Si(100)-(2×1):H with H–Si–Si–H dimers, Nb atom (bonded to H and 5 Cl) of intact adsorbed NbCl5, coverage 0.85 per nm²
functional: r2SCAN+rVV10
r(Nb-H): 2.03 Å
min. Nb-Cl bond distance: 2.26 Å
longest Nb–Cl bond length: 2.33 Å
height along the surface normal, measured from the adsorbate-free slab's topmost heavy atom: 3.2 Å